DFT results

Compound & Symmetry & Case & Functional & Remark & Result \\
\hline
Y$_{8}$Ge$_{5}$S & No. 82 & As$_{\mathrm{Ge}}$ defect (site 2 of 2), 1 in 10 & DFT (PBEsol) & - & average DOS within approximately ±0.4 eV of the Fermi level 0.676 states/eV per atom \\
Zr$_{6}$AuBi$_{2}$ & No. 157 & - & AM05 & - & average DOS within approximately ±0.4 eV of the Fermi level 0.762 states/eV per atom \\
CaAuAl$_{4}$Ge$_{2}$ & No. 166 & - & HSE06 hybrid DFT & - & average DOS within approximately ±0.4 eV of the Fermi level 0.156 states/eV per atom \\
BaPt4Ge12 & Im-3 & - & r2SCAN meta-GGA & - & average DOS within approximately ±0.4 eV of the Fermi level 0.485 states/eV per atom \\
Nb$_{2}$Fe$_{3}$Co & No. 194 & - & r²SCAN+rVV10 & - & average DOS within approximately ±0.4 eV of the Fermi level 1.024 states/eV per atom; degree of spin polarisation around E$_{F}$ 11.69 %; maximum local spin moment 2.637 μ_B \\
Mg5Ag6Al & C2/m & neutral Al-on-Ag antisite (next to 6 Ag, 1 Al and 7 Mg), 24-atom cell & HSE06 hybrid DFT & - & average DOS within approximately ±0.4 eV of the Fermi level 0.236 states/eV per atom \\
Cr4GeSe8 & F-43m & - & r2SCAN meta-GGA & - & average DOS within approximately ±0.4 eV of the Fermi level 0.286 states/eV per atom; degree of spin polarisation around E$_{F}$ 68.56 %; maximum local spin moment 3.010 μ_B \\
Ti$_{2}$Zn$_{5}$Sn & No. 55 & - & GAM & - & average DOS within approximately ±0.4 eV of the Fermi level 0.440 states/eV per atom \\
WMn$_{2}$ & No. 194 & Co$_{\mathrm{Mn}}$ defect (site 1 of 2), 12.5% Co & DFT (PBEsol) & - & average DOS within approximately ±0.4 eV of the Fermi level 1.087 states/eV per atom \\
Ba$_{2}$InGa$_{3}$Ge$_{4}$ & No. 115 & - & SOGGA & - & average DOS within approximately ±0.4 eV of the Fermi level 0.385 states/eV per atom \\
TaNbC2 & P-6m2 & Si substituting for C (next to 3 Nb and 2 Ta), 1 in 16 & HSE06 hybrid DFT & doubtful & average DOS within approximately ±0.4 eV of the Fermi level 0.304 states/eV per atom \\
TiNb$_{14}$Al & No. 123 & neutral V$_{\mathrm{Nb}}$ defect (site 3 of 5), 32-atom cell & DFT (PBEsol) & - & average DOS within approximately ±0.4 eV of the Fermi level 1.221 states/eV per atom \\